Computed values

r2SCAN ΔSCF on r2SCAN+rVV10 geometries run on hydroxylated monoclinic ZrO2(-111), with 4.5 bridging OH per nm², I atom (bonded to Hf, and to Zr of the surface; accepting an H bond from O; one of 2 alike) of intact adsorbed HfI4, coverage 0.75 per nm² (remark: its lab check passed, but had no case like this; a bond of the surface opens) finished: I 3d5/2 BE (vs. E_vac of the adsorbate-free surface, one-point calibration to experiment) = 623.98 eV
r2SCAN ΔSCF on r2SCAN+rVV10 geometries run on Ru(0001), with a quarter layer of O in hcp hollows (2×2), I atom (bonded to Si) of intact adsorbed SiI4, coverage 0.99 per nm² (remark: its lab check passed, but had no case like this; at best metastable, as a reacted form is lower; a charge-transfer final state, so the main line may lie higher) finished: I 3d5/2 core-level binding energy relative to E_F (calibrated against one experimental peak) = 619.24 eV
r2SCAN ΔSCF on r2SCAN+rVV10 geometries run on NH₂/H-terminated Si(100)-(2×1) (one of each per dimer, all NH₂ on the same side of the dimer row), I atom (bonded to Si) of intact adsorbed SiH2I2, surface concentration Γ = 0.85 nm⁻² (remark: its lab check passed, but had no case like this; at best metastable, as a reacted form is lower) finished: I 3d5/2 BE (vs. E_vac of the adsorbate-free surface, one-point calibration to experiment) = 624.21 eV
PBEsol ΔSCF on r2SCAN+rVV10 geometries run on fluorinated anatase TiO₂(101), with 5.2 terminal F and 5.2 bridging F per nm², I atom (in H2ISi; bonded to Si) of reacted SiH2I2 (split into FH2ISi (with F from the slab, with no bond to the surface) and I (on Ti)), surface concentration Γ = 0.86 nm⁻² (remark: its lab check passed, but had no case like this; other products may be lower) finished: I 3d5/2 BE (vs. E_vac of the adsorbate-free surface, one-point calibration to experiment) = 626.10 eV
r2SCAN ΔSCF on r2SCAN+rVV10 geometries run on clean (111) surface of rhodium, I atom (bonded to Ti, and to 3 Rh of the surface; one of 3 alike) of intact adsorbed TiI4, surface concentration Γ = 1.01 nm⁻² (remark: its lab check passed, but had no case like this; partly dissociated, with a bond stretched by over 18%; at best metastable, as a reacted form is lower) finished: I 3d5/2 core-level binding energy relative to E_F (calibrated against one experimental peak) = 619.90 eV
HSE06 ΔSCF on r2SCAN+rVV10 geometries run on clean monoclinic HfO₂(-111) surface, I atom (in I3Ti; bonded to Ti) of reacted TiI4 (split into I3Ti (on Hf and O) and I (on Hf)), surface concentration Γ = 0.76 nm⁻² (remark: its lab check passed, but had no case like this; other products may be lower) finished: I 3d5/2 BE (vs. E_vac of the adsorbate-free surface, one-point calibration to experiment) = 624.20 eV
r2SCAN ΔSCF on r2SCAN+rVV10 geometries run on Ir(111)-(2×2)-O (θ = 1/4, fcc sites), I atom (in I3Ti; bonded to Ti, and to Ir of the surface; one of 2 alike) of reacted TiI4 (split into I3Ti (on Ir and O) and I (on Ir)), surface concentration Γ = 0.98 nm⁻² (remark: its lab check passed, but had no case like this; other products may be lower) finished: I 3d5/2 core-level binding energy relative to E_F (calibrated against one experimental peak) = 618.89 eV
RPBE ΔSCF on r2SCAN+rVV10 geometries run on pristine TiN (100) facet, I atom (bonded to Ti of the surface; one of 4 alike) of intact adsorbed SiI4, surface concentration Γ = 0.86 nm⁻² (remark: its lab check passed, but had no case like this; partly dissociated, with a bond stretched by over 18%; at best metastable, as a reacted form is lower) finished: I 3d5/2 core-level binding energy relative to E_F (calibrated against one experimental peak) = 619.13 eV